SiC (silicon carbide) (space group P63mc, no. 186), shear displacement of 1/3[1-100] across the (0001) slip plane, 6H polytype, glide-set plane, electron-doped to a carrier density of 2×10²⁰ cm⁻³ by r2SCAN -> slip vector length 1.777 Å
ZnS (space group F-43m), slip by 1/6[11-2] on (111), in the glide set, under 3% compressive strain along the plane's normal, counting the work against that constant stress by r2SCAN -> slip vector length 2.201 Å